Simulation summary

Formula & System & Method & Remark & Result \\
\hline
sulfur atom adsorbed on the (110) surface of niobium & 1.6 × 10¹⁴ S atoms/cm², lowest-energy position & r²SCAN+rVV10 on rescaled rev-vdW-DF2 geometries & the same calculation in rev-vdW-DF2 missed its lab check on pure metals & binding energy of S on the surface with respect to gaseous H$_2$S − H$_2$ (negative when exothermic) -3.55 eV \\
atomic B on the Si-terminated hexagonal MoSi2(10-11) surface & 1.4 B atoms/nm², most stable site & RPBE on rescaled rev-vdW-DF2 geometries & the same calculation in rev-vdW-DF2 missed its lab check on pure metals & binding energy of B to the surface with respect to gaseous BH$_3$ minus 3/2 H$_2$ (negative when exothermic) -0.66 eV \\
one N2 molecule on free-standing monolayer h-BN with a triangular 16-atom hole (ten B and six N) whose 12 rim atoms are replaced by O & relaxed defect not equivalent on both faces, the upper face chosen by convention & rev-vdW-DF2 on r²SCAN+rVV10 geometries & r2SCAN+rVV10 missed its lab check on the few such cases measured & adsorption energy (in its physisorption well on the way in from above, negative if bound) -0.119 eV \\
S* on Si-terminated NiSi$_2$(111) & 2.0 × 10¹⁴ S atoms/cm², lowest-energy position & BEEF-vdW on rescaled rev-vdW-DF2 geometries & the same calculation in rev-vdW-DF2 missed its lab check on pure metals & binding energy of S on the surface with respect to gaseous H$_2$S − H$_2$ (negative when exothermic) -0.87 eV \\
carbon atom adsorbed on the (100) surface of molybdenum & 1.3 × 10¹⁴ C atoms/cm², lowest-energy position & BEEF-vdW on rescaled rev-vdW-DF2 geometries & the same calculation in rev-vdW-DF2 missed its lab check on pure metals & energy change for decomposition of gaseous CH$_4$ into adsorbed C and 2 H$_2$(g) (negative if energy is released) -0.10 eV \\
clean GaAs (110) & reaction InCH3(g) → InCH3* (adsorption of a growth species), 1.35 nm² supercell & ωB97M-V//r²SCAN+rVV10 & not checked against measurements & energy of the adsorbed system relative to the separated surface and adsorbate -1.70 eV \\
hydrogen-covered InP(001)-(2×2) surface & reaction Sb2(g) → Sb2* (adsorption of a growth species), 1 H/dimer, cell area 1.39 nm² & RPBE//r²SCAN+rVV10 & not checked against measurements & E$_{adsorption}$ (negative means bound) -0.37 eV \\
one Ar atom on suspended single-layer 1H-MoSe$_2$ with one upper-face Se replaced by O & - & rev-vdW-DF2 on r²SCAN+rVV10 geometries & r2SCAN+rVV10 missed its lab check on the few such cases measured & adsorption energy E$_{ads}$ (upper-face physisorbed state, negative if bound) -0.155 eV; adsorption energy (in its physisorption well on the way out below, negative if bound) -0.087 eV \\
one Kr atom on free-standing monolayer 1H-MoS2 with a hole of one ring (three Mo and three S columns) & - & HSE06-D3(BJ) on r²SCAN+rVV10 geometries & r2SCAN+rVV10 missed its lab check on the few such cases measured; the empty sheet may be in a higher spin state; an electronic state is unsure & physisorption energy (negative if bound) -0.410 eV \\
one CH$_4$ molecule on suspended graphene containing a single-ring six-atom hole & - & HSE06-D3(BJ) on r²SCAN+rVV10 geometries & r2SCAN+rVV10 missed its lab check on the few such cases measured; the molecule can also react with the sheet & physisorption energy (negative if bound) -0.154 eV \\
Si* on Al-terminated NiAl(100) & 1.5 × 10¹⁴ Si atoms/cm², lowest-energy position & r²SCAN+rVV10 on rescaled rev-vdW-DF2 geometries & the same calculation in rev-vdW-DF2 missed its lab check on pure metals; the clean slab may be magnetic & energy of Si(s) → adsorbed Si, negative if exothermic -0.91 eV \\
Cl* on Si-terminated NbSi$_2$(10$\bar{1}$2) & 1.0 × 10¹⁴ Cl atoms/cm², lowest-energy position & r²SCAN+rVV10 on rescaled rev-vdW-DF2 geometries & the same calculation in rev-vdW-DF2 missed its lab check on pure metals; a host atom moved far off its site & adsorption energy of Cl from gaseous HCl with release of ½ H$_2$(g), negative for exothermic adsorption -1.42 eV \\
O/CoSi$_2$(110) (Co–Si-terminated surface) & 1.2 × 10¹⁴ O atoms/cm², lowest-energy position & RPBE on rescaled rev-vdW-DF2 geometries & the same calculation in rev-vdW-DF2 missed its lab check on pure metals & binding energy of O on the surface with respect to gaseous H$_2$O − H$_2$ (negative when exothermic) -0.96 eV \\
atomic Cl on the stepped Ru(10-15) surface & 1.0 Cl atoms/nm², most stable site & rev-vdW-DF2 & this method missed its lab check on pure metals & adsorption energy of Cl from gaseous HCl with release of ½ H$_2$(g), negative for exothermic adsorption -2.01 eV \\
fluorine atom adsorbed on the (100) surface of copper & 1.7 × 10¹⁴ F atoms/cm², lowest-energy position & r²SCAN+rVV10 on rescaled rev-vdW-DF2 geometries & the same calculation in rev-vdW-DF2 missed its lab check on pure metals; has an imaginary mode, so a lower structure may lie near & adsorption energy of F from gaseous HF with release of ½ H$_2$(g), negative for exothermic adsorption -0.56 eV \\
clean GaP(110) & reaction P2(g) → P2* (adsorption of a growth species), 1.25 nm² cell & HSE06-D3(BJ)//r²SCAN+rVV10 & not checked against measurements & E$_{adsorption}$ (negative means bound) -1.47 eV \\
clean InAs(001)-(2×4)β2 & reaction GaCl(g) → GaCl* (adsorption of a growth species), 2.96 nm² supercell & HSE06-D3(BJ)//r²SCAN+rVV10 & not checked against measurements & energy of the adsorbed system relative to the separated surface and adsorbate -1.57 eV \\
atomic B on the Ir(100) surface & 1.7 B atoms/nm², most stable site & RPBE on rescaled rev-vdW-DF2 geometries & the same calculation in rev-vdW-DF2 missed its lab check on pure metals; the real surface reconstructs, unlike this one & binding energy of B to the surface with respect to gaseous BH$_3$ minus 3/2 H$_2$ (negative when exothermic) -2.22 eV \\
atomic H on the ferromagnetically ordered Ni(100) surface & 1.8 × 10¹⁴ H atoms/cm², lowest-energy position & rev-vdW-DF2 & this method missed its lab check on pure metals & ΔE_H = E(H*) − E(*) − ½ E(H$_2$, gas) -0.49 eV \\
atomic S on the Ni/Si-terminated NiSi(010) surface & axes b < a < c, 1.7 S atoms/nm², most stable site & r²SCAN+rVV10 on rescaled rev-vdW-DF2 geometries & the same calculation in rev-vdW-DF2 missed its lab check on pure metals & binding energy of S on the surface with respect to gaseous H$_2$S − H$_2$ (negative when exothermic) -2.02 eV \\
one N2 molecule on free-standing monolayer 1H-WS2 with two S vacancies, one in each face and as close as they can be & - & rev-vdW-DF2 on r²SCAN+rVV10 geometries & r2SCAN+rVV10 missed its lab check on the few such cases measured; the molecule can also react with the sheet & physisorption energy (negative if bound) -0.148 eV \\
atomic Si on the N-terminated ε-TaN(10-11) surface & 1.2 Si atoms/nm², most stable site & rev-vdW-DF2 & this method missed its lab check on pure metals & energy of Si(s) → adsorbed Si, negative if exothermic -0.37 eV \\
B/RhAl(110) (Al–Rh-terminated surface) & 1.3 × 10¹⁴ B atoms/cm², lowest-energy position & rev-vdW-DF2 & this method missed its lab check on pure metals & binding energy of B to the surface with respect to gaseous BH$_3$ minus 3/2 H$_2$ (negative when exothermic) -0.40 eV \\
N* on Al-terminated Al$_3$Ti(110) & 1.4 × 10¹⁴ N atoms/cm², lowest-energy position & BEEF-vdW on rescaled rev-vdW-DF2 geometries & the same calculation in rev-vdW-DF2 missed its lab check on pure metals & binding energy of N to the surface with respect to gaseous NH$_3$ minus 3/2 H$_2$ (negative when exothermic) -0.40 eV \\